DFT results

## Rh(100) surface reaction Rh(cod)* → Rh(cyclo[CCH2CH2CHCHCH2CH2CH])* + H*, cod: 1,5-cyclooctadiene
rev-vdW-DF2 results
remark: this method missed its lab check
activation barrier from the adsorbed reactant: 0.39 eV

## wurtzite ZnO with Ca on 25% of the cation sites, (0001) film at +1% biaxial strain, one quasi-random Zn36Ca12O48 cell, uniform polarization reversal through the layered hexagonal structure
DFT-r2SCAN results
remark: not checked against measurements
switching barrier: 129.4 meV per formula unit
energy of the reversed state relative to the start, with the dopants left in place: 4.6 meV per formula unit
spontaneous polarization (half the charge switched along c): 65.0 μC/cm²

## 4H-SiC, pair made of Mg substituting for Si and F in an interstitial position (Mg_Si–F_i), Si(k) site, total magnetization 2 μ_B (q = +1) and 1 μ_B (q = 0)
DFT-r2SCAN results
remark: the spin is unsure; such values missed their lab check
emission width at 0 K (electron capture at charge +1): 0.26 eV

## baddeleyite-type HfO2, pair made of F substituting for O and S substituting for O (F_O–S_O), lowest-energy configuration for each charge state
DFT-HSE06 results
remark: not checked against measurements
lowest principal value of the elastic dipole (positive if it expands the crystal) (charge -1, Fermi level at the valence band top): 7.8 eV
middle principal value of the elastic dipole (positive if it expands the crystal) (charge -1, Fermi level at the valence band top): 14.6 eV
highest principal value of the elastic dipole (positive if it expands the crystal) (charge -1, Fermi level at the valence band top): 21.9 eV

## bare Ge(100), with buckled dimers (p(2×2)), reaction SiH2(NEt2)2 → SiH2(NEt2)* + NEt2* (dissociative adsorption), surface cell area 1.28 nm²
r²SCAN+rVV10 results
remark: crowded by its periodic images
zero-point correction to the activation barrier (from the adsorbed state): -0.01 eV
zero-point correction to the transition-state energy (relative to the separated reactants): 0.01 eV

## α-cristobalite SiO2(101) surface with 4.9 single silanols/nm², etch step (*O)3Si(SH) + H2O(g) → (*O)2Si(OH)(SH) + *OH (H2O breaking the Si-O back bond), 1.63 nm² supercell
transition-state theory on r²SCAN+rVV10 results
remark: this method missed its lab check on barriers
log10 of the rate constant of crossing the barrier in s⁻¹ (from the adsorbed state, 25 °C): -19.5
log10 of the rate constant of crossing the barrier in s⁻¹ (from the adsorbed state, 250 °C): -5.9
log10 of the rate constant of crossing the barrier in s⁻¹ (from the adsorbed state, 600 °C): 1.3

## bare cubic TaN(100), distorted, surface Ta atom (bonded to 5 N, and to O of the adsorbate; 0.6 Å below the adsorbate-free surface's top heavy atom; one of 2 alike) beside intact adsorbed EtCOOH, coverage 0.65 per nm²
PBEsol ΔSCF on r²SCAN+rVV10 geometries results
remark: its lab check passed, but had no case like this; the thin slab distorts; the surface is metastable, as it has a lower form; the slab is probably too thin, so it may be 0.4 eV off; at best metastable, as a reacted form is lower
core-level Ta 4f7/2 binding-energy shift (relative to the substrate's own line): -0.17 eV

## an O vacancy near the interface of Al2O3 on GaN(0001), 1.1 Å into the amorphous Al2O3 from interface 2, the N face, (000-1), of GaN against Al2O3
HISS results
remark: one site in one model; the defect moves or rebonds away from this site; a lower structure may be missing; the same calculation in HSE06 missed its lab check
transition level above valence band of GaN (+2/0): 3.60 eV

## amorphous Ga2O3, Ga atom (bonded to 5 O; 3.89 Å from the defect) at interstitial H (charge +1; as a hydroxyl; nearest metals Ga at 2.4 Å, Ga at 2.5 Å, Ga at 3.0 Å, Ga at 3.1 Å and Ga at 3.2 Å)
DFT-r2SCAN results
remark: not checked against measurements; a learned potential made the glass; without the cell's charged background, about 0.2 eV higher per unit of positive charge; with the core hole its sign may differ
initial-state Ga 1s binding-energy shift (relative to its element's mean in the defect-free film): -0.01 eV
initial-state Ga 1s binding-energy shift (relative to the same atom without the defect): 0.13 eV

## gallium dangling bond back-bonded to three nitrogen atoms near the interface of SiO2 on polar Al0.25Ga0.75N faces, 0.6 Å into the Al0.25Ga0.75N from interface 1, the metal face, (0001), of Al0.25Ga0.75N against SiO2, total charge 0, reaction: among the atoms of Ga• + HCl, a step that breaks Ga-Cl, Ga-H, Ga-O and Cl-H and forms Al-Cl and O-H
DFT-HSE06 results
remark: one path at one site in one model; a more direct path may be much lower; not checked against measurements
energy of the transition state relative to the neutral dangling bond alone and HCl in the gas: -0.03 eV

## NiSi (Pnma, orthorhombic), Cd substituting for Ni (Cd_Ni)
DFT-r2SCAN results
Bader charge of Cd: 0.05 e
magnetic moment of Cd: 0 μB
relaxation volume: 13.3 Å³
shortest Cd-Si distance: 2.48 Å
shortest Cd-Ni distance: 2.64 Å

## amorphous Ga-Zn oxide (Ga:Zn = 1:1), Ga atom (bonded to 5 O; to 4 O without the defect; 3.59 Å from the defect) at an O vacancy holding one H (charge -1; as H on metal; the missing O was bonded to 1 Ga and 2 Zn; nearest metals Ga at 1.7 Å, Zn at 2.0 Å, Zn at 2.3 Å, Zn at 2.8 Å and Ga at 3.6 Å)
LAK on r²SCAN geometries results
remark: such values missed their lab check; a learned potential made the glass; it may ionize in a larger cell; metals trap two of the electrons
quadrupole coupling C_Q of ⁷¹Ga: 28.7 MHz

## AlH2I adsorbed on Al-terminated D023-ZrAl3(110)
detailed balance with unit sticking on optB88-vdW//rev-vdW-DF2 results
remark: the same calculation in rev-vdW-DF2 missed its lab check on binding energies
log10 of the desorption rate constant in s⁻¹ (200 °C): -5.9
log10 of the desorption rate constant in s⁻¹ (300 °C): -1.9
log10 of the desorption rate constant in s⁻¹ (400 °C): 0.9

## Si-H cleavage by NH2O⁻(aq) in Si(SiH3)F2-H (cluster model for Si), 3 additional explicit H₂O, etchant at 1 mol L⁻¹, associative reaction path
PBE0-D3(BJ)/SMD//B3LYP-D4 results
remark: this method missed its lab check
Gibbs energy barrier at 25 °C (largest rise from the reactants or any minimum reached first, even off the path): 52.2 kJ/mol
log10 of the Eyring rate per bond in s⁻¹ (25 °C, 1 mol/L of etchant): 3.6

## vitreous LaAlO3, reaction La-O + HCl → La-Cl + H-O of one molecule with one La-O bond, at a 2.6 Å bond chosen for low product energy, attacked La: 7 O, leaving O: 4 La at 97°, 113° and 126° to the bond
rev-vdW-DF2 on r²SCAN+rVV10 geometries results
remark: the same calculation in r2SCAN+rVV10 missed its lab check on reaction energies; a learned potential made the glass; other bonds change too; the search is unsure in glasses with a metal; the molecule falls apart with no barrier
reaction energy (from the free gas and the empty glass, negative if favourable): -1.36 eV

## otherwise H-covered Si(110), reaction SiH2Cl2(g) → SiH2Cl* + Cl* (dissociative adsorption) at two top atoms that face each other across a trough (bare Si and bare Si), 1.25 nm² cell
r²SCAN+rVV10 results
remark: this method missed its lab check on barriers; a lower path may exist
activation barrier (from the adsorbed state): 0.40 eV
transition-state energy (relative to the separated reactants): 0.10 eV
reverse barrier: 2.42 eV
overall barrier (largest rise from any state to a later one): 0.40 eV

## MoI4 on Si-terminated tetragonal MoSi2(112) with 5.6 preadsorbed I atoms per nm², 1.24 nm² surface supercell
rev-vdW-DF2 results
remark: the surface itself rearranges; an adsorbed state may be short-lived; the search may have missed a lower arrangement of the layer
net Bader charge on the adsorbate: 0.05 e
work function change on adsorption: -0.15 eV
highest harmonic wavenumber of the adsorbate: 262 cm-1

## W-containing Σ = 17 (530)[001] symmetrical tilt boundary in BCC Mo, occupying Mo lattice sites, 3.46 solutes per nm²
DFT-r2SCAN results
remark: the solute's site lies off the boundary plane
shortest W-Mo distance: 2.68 Å
shortest W-W distance: 3.15 Å
Bader charge of the W solute: -0.11 e
expansion normal to the boundary, relative to the clean one: 0.01 Å

## SiO2 on Si0.75Ge0.25(110) strained to the silicon lattice, Si dangling bond (backed by three Si, a centre of the Pb family) near the interface, 0.7 Å into the Si0.75Ge0.25 from interface 2, total charge 0, reaction: Si• + HF → Si-F + H
DFT-r2SCAN results
remark: one path at one site in one model; not checked against measurements
reaction energy from separated reactants to separated products: 0.50 eV

## gas-phase ligand exchange Co(tmeda)Cl2 + Al(C2H5)3 → Co(tmeda)(C2H5)Cl + Al(C2H5)2Cl, tmeda: tetramethylethylenediamine
ωB97X-D3(BJ) results
reaction entropy at 298 K and 1 bar: 5.5 J/(mol K)
zero-point contribution to the reaction enthalpy: -0.7 kJ/mol

## GaN (P63mc) with Zr on 2.78% of the Ga sites (1.2×10²¹ cm⁻³), periodic array of neutral dopants, at the undoped r2SCAN lattice, no spin-orbit coupling
DFT-r2SCAN results
remark: the same calculation in HSE06 missed its lab check
calculated change in the band gap on doping (between the host-like band edges): 0.063 eV

## amorphous InZnO_x (In/Zn = 2/1), In atom (bonded to 5 O; 3.45 Å from the defect) at an O vacancy (charge +2; the missing O was bonded to 1 In and 3 Zn; nearest metals Zn at 1.8 Å, Zn at 2.0 Å, In at 2.7 Å, Zn at 2.7 Å and In at 3.3 Å)
HSE06 on r²SCAN geometries results
remark: such values missed their lab check, which had only other elements; a learned potential made the glass
quadrupole coupling C_Q of ¹¹⁵In: -193 MHz

## reaction SiH3CH3* → CH3* + SiH3* on Si-terminated C54-TiSi2(111) precovered with 10.3 CH3 per nm², 1.36 nm² surface supercell
harmonic transition-state theory on RPBE//rev-vdW-DF2 results
remark: the surface itself rearranges; the layer rearranges into a lower form than its reference; the layer has a lower arrangement that the search missed; counts from the reactant's rearranged layer; may include a further rebuilding of the surface; the barrier may be too low, as DFT didn't follow the whole path; the reactant is unbound in this method, so this means little
log10 of the forward rate constant in s⁻¹ (200 °C): -22.4
log10 of the forward rate constant in s⁻¹ (300 °C): -16.3
log10 of the forward rate constant in s⁻¹ (400 °C): -11.9

## periclase (MgO), pair made of F substituting for O and N substituting for O (F_O–N_O), charge +1, spin 1/2, about C2 symmetry, nucleus: O with 6 Mg at 2.09 to 2.11 Å, 3.02 Å from the atom with the most spin, mean of 2 alike
PBEsol on HSE06 geometries results
remark: the sign means little, as η is near 1
quadrupole coupling eQVzz/h of ¹⁷O: 0.09 MHz